Calculated properties

## copper zinc gallium telluride CuZn2GaTe4 (I-42m)
DFT (r2SCAN) results
atomic volume: 28 Å3/atom

## intermetallic Sc2TaPt9 (P4/mmm)
DFT (r2SCAN) results
atomic volume: 16 Å3/atom

## Hg2GeSe4 (I-4), (100) surface
r2SCAN+rVV10 results
surface energy σ: 0.6 J/m^2

## barium bismuth oxide Ba5Bi6O18 (C2/m)
r2SCAN, from the optical spectrum results
plasma frequency ωp of the free electrons: 3.24 eV

## Ni2GeSb (P-6m2)
DFT-PBEsol results
magnetization M: 0.0 Bohr magnetons per atom

## Li8Mg4Hg3ZnP8 (P-4)
at 0 K, r2SCAN results
largest clamped electro-optic coefficient: 8.23 pm/V
clamped (n³r)_max: 213.4 pm/V
maximum clamped EO figure of merit n³r/εr (εr in the field direction): 12.30 pm/V

## Ni2In2GaSnO8 (Cm)
DFT (r2SCAN) results
shear modulus: 50 GPa
tensile modulus: 136 GPa

## Ca5Tm10H4O10F16 (P-3m1)
DFT (r2SCAN) results
atomic volume: 13 Å3/atom

## LuB3O6 (P6_3/mmc)
hybrid DFT (HSE06) results
heat of formation: -2.8 eV atom⁻¹

## Ac4SbS3 (C2/m)
DFT (r2SCAN) results
shear modulus: 36 GPa
tensile modulus: 92 GPa

## SrGa2As2O (Pmn2_1)
r2SCANh results
remark: without LO-TO splitting
highest-frequency Γ mode without LO–TO splitting: 592 cm^-1

## double perovskite Cs2AgGaBr6
r2SCAN+rVV10 results
heat of formation: -1.3 eV atom⁻¹